First-principles data

| formula | space group | functional | cell volume per atom [Å³ per atom] |
|---|---|---|---|
| ordered Cs0.5K0.5LiSe | P4mm | DFT-LDA | 25.3 |